HfTiW4N2 (P4mm) (1 + 1 superlattice) was studied in PBEsol+DMFT, where its maximum dynamically screened moment of a d shell in the paramagnetic state equals 0.078 μB, its instantaneous d-shell moment (maximum over sites) equals 1.481 μB and its quasiparticle mass enhancement 1/Z equals 1.027. W4Co (I4/m) was studied in DFT (PBEsol), where its total magnetic moment per atom equals 0.3 μ_B/atom. AgGa3P2Se2 (P-4m2) was studied in DFT (r2SCAN), where its E_f equals -0.5 eV per atom. wurtzite SiC was studied in DFT (r2SCAN), where its elastic modulus C44 equals 165.8 GPa, its ν_VRH equals 0.157, its empirical Vickers hardness estimate equals 30.57 GPa, its longitudinal sound speed in the polycrystalline material equals 12.43 km s⁻¹, its transverse elastic wave velocity in the polycrystal equals 7.925 km s⁻¹ and its θ_D^el equals 1191 K. In experiments on SiC (3C, F-43m), the Debye temperature is 1200 K (300 K). In experiments on SiC (hexagonal, P63mc), the Vickers hardness is 2500 kgf/mm² (load 50-1000 g). In experiments on SiC (phase not stated), the Poisson's ratio is 0.17 (dense ceramic), the longitudinal speed of sound is 12 km/s (ceramic, 298 K, hot-pressed) and the transverse speed of sound is 7.49 km/s. HfZrSiGeSe8 (P2) (2 + 2 superlattice) was studied in DFT (r2SCAN), where its mean bond length at the Si site for 4-fold coordination equals 2.325 angstrom and its mean bond length at the Ge site for 4-fold coordination equals 2.423 angstrom. Within hybrid DFT (HSE06), BiSbNb2O8 (Cm) (1 + 1 superlattice) is found to have a calculated band-gap energy of 3.2 eV. V2Cr2GaSnC2 (P3m1) (1 + 1 superlattice) was studied in DFT (PBEsol), where its total magnetic moment per atom equals 0.0 μ_B/atom. Within DFT (r2SCAN), a sheet of SnZnS2 (two layers, parallel, S over S) is found to have a density of states within about 0.2 eV of the Fermi energy of 0.233 states/eV per atom. SnGeSi6 (I-4) (1 + 1 superlattice) was studied in DFT (PBEsol), where its hole conductivity effective mass (directional harmonic mean) equals 0.186 mₑ. HfAuIn (F-43m) was studied in DFT (r2SCAN), where its hole conductivity effective mass (directional harmonic mean) equals 0.512 mₑ, its arithmetic mean of the Voigt and Reuss shear moduli equals 60.02 GPa, its isotropic Young's modulus in the Voigt–Reuss–Hill (VRH) scheme equals 155.5 GPa, its elastic modulus C11 equals 187.9 GPa, its elastic modulus C12 equals 96.01 GPa and its elastic modulus C44 equals 71.75 GPa. Fe3CoAl4 (P4/mmm) was studied in TM, where its density of states within about 0.4 eV of the Fermi energy equals 0.900 states/eV per atom, its DOS spin polarization near E_F equals -60.60 % and its maximum site-projected spin moment equals 0.755 μB. IrPtAl2 (R-3m) (4 + 4 superlattice) was studied in DFT (r2SCAN), where its E_f equals -1.0 eV per atom.